Computed values

* Sr2EuTaO6 [R-3]: r2SCAN E_f -3.2 eV per atom
* SrH₂ [P6₃/mmc, hexagonal]: HSEsol E_f -0.6 eV per atom [experiment: SrH2 (Pnma): formation enthalpy -177 kJ/mol, or -0.613 eV/atom]
* CeFe4Al8 [I4/mmm]: r2SCAN E_f -0.4 eV per atom
* Li₄Ni₉B₆ [C222, orthorhombic]: PBE E_f -0.3 eV per atom
* Pb₄PrTe₅ [R-3m, rhombohedral]: r2SCAN E_f -0.7 eV per atom
* BiIrSe₂S [Pnma, orthorhombic]: r²SCAN+rVV10 E_f -0.4 eV per atom
* BeAlAsTe [P3m1, trigonal]: r²SCAN+rVV10 E_f -0.5 eV per atom
* Gd₃Mg [I4/mmm, tetragonal]: r2SCAN E_f 0.0 eV per atom
* PBrCl₈ [Cm, monoclinic]: r²SCAN+D4 E_f -0.5 eV per atom
* Ba₂CdAu₂O₆ [P2/m, monoclinic], spin polarization neglected: r²SCAN+rVV10 E_f -1.5 eV per atom
* CuPdF₄ [P2₁, monoclinic]: r²SCANh E_f -1.7 eV per atom
* LiInMo₃O₈ [P3m1, trigonal]: r²SCAN+U E_f -2.0 eV per atom
* Cs₅MnO₄ [P-1, triclinic]: r2SCAN E_f -1.4 eV per atom
* bcc Ge: r2SCAN E_f 0.6 eV per atom
* Cs₂Ag₂F₁₃ [P-1, triclinic]: r2SCAN E_f -1.4 eV per atom
* Rb₂TiF₆ [P6₃mc, hexagonal]: r2SCAN E_f -3.5 eV per atom
* Sb2O3 [Pnnm]: r²SCAN+rVV10 E_f -1.4 eV per atom [experiment: Sb4O6 (solid I): formation enthalpy -1417.1 kJ/mol, or -1.4687 eV/atom (298 K)]
* YMnB₄ [Cmmm, orthorhombic]: r2SCAN E_f -0.7 eV per atom
* CrTh₂VS₆ [P2₁/c, monoclinic]: r2SCAN E_f -1.8 eV per atom
* NaFe(PO₄)F [C2/c, monoclinic]: r²SCAN+U E_f -2.4 eV per atom
* Li₂CoBr₂Cl₂ [Imma, orthorhombic]: r²SCAN+rVV10 E_f -1.5 eV per atom
* RbAuCO₃ [Cmmm, orthorhombic]: HSE06+D3 E_f -1.2 eV per atom
* Mg2H2O [P-3m1]: r²SCAN+rVV10 E_f -1.3 eV per atom
* RbTaN₂ [R-3m, rhombohedral]: r2SCAN E_f -0.9 eV per atom